First-principles data

When Cu₃Ni₄Mn (P2/c, monoclinic) is calculated with DFT (r2SCAN), the EFG tensor eigenvalue V_zz for Mn is 0.77 ×10²¹ V/m², the Mn-site field-gradient asymmetry parameter is 0.15, the Mn NQCC (absolute value) is 6.17 MHz and the highest Mn NQR frequency is 1.84 MHz.

We ran DFT (r2SCAN) on NiPd4Cu4 (I4/mmm) and found that its shortest Ni–Pd bond length is 2.51 Å and its shortest Cu–Cu distance is 2.55 Å.

When Mg2SCl2 (P-3m1) is calculated with r²SCAN+rVV10 shifted to the HSE06 gap, the long-wavelength index of refraction is 1.90, the ε_∞ is 3.61, the index of refraction at 589 nm is 1.94, the long-wavelength Δn is 0.033, the birefringence Δn at 589 nm is 0.038 and the Abbe no. is 35.

When Sn₄RhCoCa₂ (Amm2, orthorhombic) is calculated with DFT (r2SCAN), the mean Bader charge on calcium atoms is 1.36 e, the mean Bader charge on cobalt atoms is -0.61 e, the mean Bader charge on rhodium atoms is -1.17 e and the mean Bader charge on tin atoms is -0.23 e.

We ran DFT (r2SCAN) on Ag2GaBi (R-3m) and found that its unscreened plasma frequency is 6.76 eV, its rms Fermi velocity ⟨v_F²⟩^(1/2) is 10.4 ×10⁵ m/s, its bulk resistivity × electron mean free path is 11.6 ×10⁻¹⁶ Ω m², its minimum unscreened plasma frequency is 6.62 eV, its ħω_p (max) is 7.05 eV and its resistivity scaling figure of merit ρλ for the best axis is 11.3 ×10⁻¹⁶ Ω m².

We ran r²SCAN+rVV10 on C₁₈H₁₁BrN₃O₄Re (P1̄, triclinic) and found that its calculated min. direct gap is 2.21 eV and its calculated band gap with SOC is 2.04 eV.

When PdBa₂PH (P2₁/m, monoclinic) is calculated with r²SCAN+rVV10, the electron effective mass at 10° from the c axis is 0.52 m0, the conduction-band effective mass along b is 0.77 m0 and the effective mass of conduction electrons along a direction inclined 10° to the reciprocal lattice vector a* is 0.85 m0.

When PdCe₃S₆ (Cmc2₁, orthorhombic) is calculated with DFT (r2SCAN), the distance to the convex hull is 120 meV/atom, the cohesive energy per atom is 5.20 eV/atom and the density ρ is 5.16 g/cc.

We ran r²SCAN+rVV10 on C₁₆H₁₂N₂O₅ (P1̄, triclinic) and found that its shortest H–O bond length is 0.98 Å, its shortest H–N bond length is 1.03 Å, its shortest C–H bond length is 1.08 Å, its shortest C–O bond length is 1.22 Å, its shortest O–N bond length is 1.22 Å and its shortest C–C distance is 1.38 Å.

We ran r²SCAN+rVV10 on In₃Y₄Te₈ (C2/m, monoclinic) and found that its Y 4d electron count per atom (filled states) is 1.8, its In 5s electron count per atom (filled states) is 1.7, its occupied In 5s band centre relative to E_F is -3.94 eV, its In 5p electron count per atom (filled states) is 1.4, its Te 5s electron count per atom (filled states) is 1.7 and its occupied Te 5s band centre relative to E_F is -11.61 eV.

When Sr₃Ba₃As₄P₂ (P6̄2m, hexagonal) is calculated with DFT (r2SCAN), the r2SCAN band gap without spin-orbit coupling is 0.38 eV.

When YSc2MgPt2 (P-3m1) is calculated with DFT (r2SCAN), the perceptual lightness L* is 75, the CIELAB red-green coordinate a* is -1, the CIELAB yellow-blue coordinate b* is 12 and the C* is 12.